Compound & Symmetry & System & Method & Result \\
\hline
Hf2InN & #166 & - & rev-vdW-DF2 & density of electronic states g(E) within roughly 0.2 eV on either side of the Fermi level 0.371 states/eV per atom; ⟨v_F⟩ 4.467 10⁵ m/s \\
LaYPt2 & Amm2 & -0.8% biaxial strain in the (001) plane & MS-B86bl & mean atomic volume 23.3 Å^3/atom \\